First-principles data

1. K2NpPuBr8 [P-1]: r2SCAN+U enthalpy of formation -2.0 eV/atom